Calculations on Ta4Tc (#166) with r2SCAN yield a net magnetic moment μ of 0.0 μ_B/atom.